* rhombohedral barium metatitanate (R3m): HLE17 calculated E_g 2.6 eV [expt.: BaTiO3 (tetragonal, P4mm): band gap 3.3 eV]